compound & symmetry & case & method & result \\
\hline
NbTi2MoB4 & Amm2 & - & DFT (PBEsol) & density of states within about 0.2 eV of the Fermi energy 0.310 states/eV per atom; polycrystalline shear modulus in the Voigt-Reuss-Hill approximation 209.6 GPa; aggregate Young's modulus Y (VRH) 496.9 GPa; VRH Poisson's ratio 0.185; polycrystalline longitudinal sound velocity 9.121 km/s; v_t (polycrystal) 5.668 km/s \\
Si2Ge3C & Imm2 & +2.25% shear strain between [010] and [100] & DFT-LDA & density of states within about 0.2 eV of the Fermi energy 0.032 states/eV per atom; strain energy per atom 1.533 meV/atom; τ_shear 1.271 GPa \\
Ta2HfN & P4/nmm, #129 & - & DFT (PBEsol) & density of states within about 0.2 eV of the Fermi energy 0.631 states/eV per atom; polycrystalline shear modulus in the Voigt-Reuss-Hill approximation 81.72 GPa; aggregate Young's modulus Y (VRH) 219.0 GPa; elastic stiffness c11 295.8 GPa; elastic stiffness c12 197.6 GPa; elastic stiffness c13 176.7 GPa \\
GaZr6Si & P-6m2, #187 & - & HSE06 hybrid DFT & density of states within about 0.2 eV of the Fermi energy 0.452 states/eV per atom \\
CaYIr2 & P4/mmm & - & SG4 & density of states within about 0.2 eV of the Fermi energy 0.479 states/eV per atom \\
TaTiC2 & R3m, #160 & - & HSE06 hybrid DFT & density of states within about 0.2 eV of the Fermi energy 0.345 states/eV per atom; ⟨v_F⟩ 4.560 10⁵ m/s \\
Ge2SiC & P3m1, #156 & - & optPBE-vdW & density of states within about 0.2 eV of the Fermi energy 0.175 states/eV per atom \\
V4GeSn3 & Amm2, #38 & - & DFT (PBEsol) & density of states within about 0.2 eV of the Fermi energy 1.050 states/eV per atom \\
InTi2C & P63/mmc, #194 & +3.6% equibiaxial strain in (10-10) & DFT-LDA & density of states within about 0.2 eV of the Fermi energy 0.347 states/eV per atom \\
InTi5 & P-62m, #189 & biaxially strained by +1% in the (0001) plane, cell otherwise fixed & HSE06 hybrid DFT & density of states within about 0.2 eV of the Fermi energy 0.570 states/eV per atom; strain energy per atom 3.284 meV/atom; mean in-plane stress (negative in compression) 2.882 GPa \\
Ba2RuCuN & P4/mmm & - & DFT (PBEsol) & density of states within about 0.2 eV of the Fermi energy 0.385 states/eV per atom; polycrystalline shear modulus in the Voigt-Reuss-Hill approximation 30.41 GPa; aggregate Young's modulus Y (VRH) 78.82 GPa; elastic stiffness c11 103.7 GPa; elastic stiffness c12 21.39 GPa; elastic stiffness c13 20.91 GPa \\
GaNiFeMn & F-43m, #216 & - & DFT-LDA & density of states within about 0.2 eV of the Fermi energy 0.743 states/eV per atom; ⟨v_F⟩ 1.452 10⁵ m/s; DOS spin polarization near E_F 76.81 %; largest atomic spin magnetic moment 2.666 μ_B \\